Simulation summary

Compound, Symmetry, System, Theory, E_vac − E_VBM [eV]
beta-trigermanium tetranitride, No. 176, "(0001) face, 4.6 Å thick film", GGA-PBE, 5.96
Tl₃AsSe₂S, No. 8, "(010) face, 4.8 Å thick film", GGA-PBE, 4.50